Computed values

We ran PET-MAD-S 1.6 (machine-learned potential) on Y2ZnIn [#38] (remark: without LO-TO splitting) and found that its highest optical phonon frequency at Γ is 179 1/cm.
We ran GGA-PBEsol on Ag2CuAl [P4/mmm] (remark: without LO-TO splitting) and found that its highest optical phonon frequency at Γ is 256 1/cm.